Calculated properties

Ca₂ScAgS₄ (space group No. 10) (+2.4% uniaxial strain along [100], other dimensions held) was studied in GLLB-SC (remark: doubtful), where its electron band mass equals 0.66 m0. Within r²SCAN, Rb2SnClBr5 (space group I4mm) is found to have an electron band mass of 0.39 m0. Measurements on unstrained In2O3 (Ia-3) find an electron mass of 0.3 m_e (density-of-states). In₂O₃ (space group No. 12) (on the lattice of Sc2O3) was studied in PBEsol, where its electron band mass equals 0.18 m0. Experimentally, ZnS (phase not stated) has an electron mass of 0.28 m_e (300 K). 4H-ZnS (space group No. 186) was studied in PBEsol, where its electron band mass equals 0.17 m0. Na₂InGaTe₄ (space group No. 121) was studied in PBEsol, where its electron band mass equals 0.12 m0. C₂₈H₁₈P₆ (space group No. 2) was studied in LDA (remark: doubtful), where its electron band mass equals 0.62 m0. Bi2SbGaS6 (space group R3m) (at 1.5 GPa) was studied in r²SCAN+D4, where its electron band mass equals 0.28 m0. Within SG4, TlNO₂ (space group No. 152) (+2.4% biaxial strain in the (0001) plane, other dimensions held) is found to have an electron band mass of 1.14 m0. Within PBEsol, Ba3In2O6 (space group I4/mmm) (+1.5% uniaxial strain along [100], other dimensions held) is found to have an electron band mass of 0.31 m0. Within PBEsol, Cs₂Sn₂O₅ (space group No. 12) is found to have an electron band mass of 0.33 m0. Within v2-sregTM, C3H12AlN (space group R3m) (+1.2% biaxial strain in the (11-20) plane) is found to have an electron band mass of 1.73 m0. Within HSE06, Cs₃NbO₄ (space group No. 44) (-0.75% biaxial strain in the (001) plane) is found to have an electron band mass of 0.54 m0. AlB₄N₅ (space group No. 82) (+3% uniaxial strain along [001]) was studied in TPSS, where its electron band mass equals 0.41 m0. Within PBEsol+D3, Mg₂Sn₂P₃As (space group No. 5) is found to have an electron band mass of 0.11 m0. Sr₃CaZr₄O₁₂ (space group No. 111) was studied in PBEsol, where its electron band mass equals 0.76 m0. InAlSbAs (space group No. 156) was studied in r²SCAN, where its electron band mass equals 0.05 m0. Within PBEsol, CsLaSi₂O₆ (space group No. 123) is found to have an electron band mass of 0.26 m0. Within MVS, HgTl₂PbBr₄ (space group No. 12) (-0.5% biaxial strain in the (100) plane) is found to have an electron band mass of 0.34 m0. Within PBEsol, AgAlS2 (space group P42/m) is found to have an electron band mass of 1.17 m0. ordered Mo₀.₇₅W₀.₂₅Te₂ (space group No. 44) (+0.75% biaxial strain in the (010) plane) was studied in r²SCAN+rVV10 (remark: doubtful), where its electron band mass equals 0.78 m0. Within r²SCAN, In7GaAs4P4 (space group Pm) is found to have an electron band mass of 0.04 m0. In₂ScAl₂N₅ (space group No. 119) (on the lattice of In2GaAl2N5) was studied in r²SCAN, where its electron band mass equals 0.26 m0. CuPN2 (space group I-42d) (-2.4% uniaxial strain along [001]) was studied in WC, where its electron band mass equals 0.40 m0. Be₂HgZn₂Se₅ (space group No. 160) (+1.5% uniaxial strain along [11-20]) was studied in PBEsol, where its electron band mass equals 0.11 m0. RbKCu₄Cl₄I₂ (space group No. 6) (+4.5% biaxial strain in the (100) plane) was studied in r²SCAN, where its electron band mass equals 0.40 m0. Within r²SCAN, In₅AlAs₂P₄ (space group No. 1) (+1% biaxial strain in the (010) plane, other dimensions held) is found to have an electron band mass of 0.08 m0. γ-Ba₄Ta₂O₉ (space group No. 176) (at 4 GPa) was studied in r²SCAN, where its electron band mass equals 1.01 m0. Mg₃SSe₂ (space group No. 156) was studied in MVS, where its electron band mass equals 0.26 m0. Within r²SCAN+D3(BJ), Li2HfBr6 (space group P-31m) (remark: doubtful) is found to have an electron band mass of 2.45 m0. C₇H₃ClN₂O₂ (space group No. 2) (at 1.5 GPa) was studied in rVV10 (remark: doubtful), where its electron band mass equals 6.93 m0. GeSi₅ (space group No. 21) (+1.5% biaxial strain in the (001) plane) was studied in GFN1-xTB (tight binding) (remark: doubtful), where its electron band mass equals 0.34 m0. Ag₂SiS₃ (space group No. 14) (+1% biaxial strain in the (001) plane) was studied in PBEsol, where its electron band mass equals 0.23 m0.